Task: estimate the GGA-PBEsol result for random vacancies on the Al sublattice of Zr3Al [Pm-3m, No. 221] (5.8 per 100 lattice sites, or 23% of the Al sites).
Answer: shortest Al–Al distance 4.28 angstrom, shortest Al–Zr distance 3.00 angstrom and shortest Zr–Zr distance 2.97 angstrom